First-principles data

According to r²SCAN+rVV10, 3R-TaSe2 (space group R3m) has an average QTAIM charge of Ta of 1.64 e and an average QTAIM charge of Se of -0.82 e.
According to r2SCAN meta-GGA, ZnRuTeO6 (space group P4_2nm) has an average QTAIM charge of Zn of 1.45 e, an average QTAIM charge of Ru of 1.96 e, an average QTAIM charge of Te of 3.32 e and an average QTAIM charge of O of -1.12 e.
At the r²SCAN+U level, Cu3TiO4 (space group Pnnm) shows an average QTAIM charge of Cu of 0.80 e, an average QTAIM charge of Ti of 2.39 e and an average QTAIM charge of O of -1.20 e.
According to r²SCAN+U, Co(BF4)F (space group C2/c) has an average QTAIM charge of Co of 1.59 e, an average QTAIM charge of B of 2.52 e and an average QTAIM charge of F of -0.82 e.
According to r2SCAN meta-GGA, Au4Sn3Bi (space group Cmmm) has an average QTAIM charge of Au of -0.73 e, an average QTAIM charge of Sn of 0.77 e and an average QTAIM charge of Bi of 0.62 e.
At the r²SCAN+rVV10 level, Y6Sb3PSe2 (space group C2/m) shows an average QTAIM charge of Y of 1.75 e, an average QTAIM charge of Sb of -1.78 e, an average QTAIM charge of P of -2.04 e and an average QTAIM charge of Se of -1.55 e.
According to r2SCAN meta-GGA, LaYRh (space group P2_1/c) has an average QTAIM charge of La of 1.10 e, an average QTAIM charge of Y of 1.32 e and an average QTAIM charge of Rh of -2.43 e.
At the r2SCAN meta-GGA level, LaCu5Ag (space group Pnma) shows an average QTAIM charge of La of 1.49 e, an average QTAIM charge of Cu of -0.22 e and an average QTAIM charge of Ag of -0.37 e.